| Compound | Case | Functional | Remark | Effective coordination number in cation layer 1 (counted from the surface, mean of both faces) | Effective coordination number in cation layer 2 (counted from the surface, mean of both faces) | Effective coordination number in cation layer 3 (counted from the surface, mean of both faces) |
|---|---|---|---|---|---|---|
| a free-standing (010) film of 6 cation layers cut from polar orthorhombic (Pca21) ZrO2 | polar axis c, at +1.5% biaxial strain, bare | r2SCAN+rVV10 | not checked against measurements; it may have no barrier to the lower form; only metastable | 5.2 | 6.8 | 6.8 |